Calculated properties

| compound | space group | case | method | calculated widest gap near the Fermi level [eV] | calculated gap between filled and empty levels [eV] |
|---|---|---|---|---|---|
| InAl2As2Sb | P3m1, #156 | substitutional Zn on the In site (next to 1 As and 3 Sb), 1/8 substitution | r2SCAN0 | 0.324 | 0.000 |
| Ga2Al4As5Sb | R3 | B substituting for Ga (next to 4 As), 1 in 8 | TM | 0.867 | 0.867 |